We ran G0W0@ωB97X-D3(BJ)//ωB97X-D3(BJ) on gaseous CoCp(CO)(py) (name: carbonyl(cyclopentadienyl)(pyridine)cobalt) (remark: not checked against measurements; a ground state's spin is unsure) and found that its EB of occupied level 25 (numbered from the HOMO, degenerate levels grouped) is 14.6 eV, its EB of occupied level 26 (numbered from the HOMO, degenerate levels grouped) is 14.8 eV, its EB of occupied level 27 (numbered from the HOMO, degenerate levels grouped) is 14.9 eV, its EB of occupied level 28 (numbered from the HOMO, degenerate levels grouped) is 15.0 eV, its EB of occupied level 29 (numbered from the HOMO, degenerate levels grouped) is 15.0 eV and its EB of occupied level 30 (numbered from the HOMO, degenerate levels grouped) is 15.5 eV.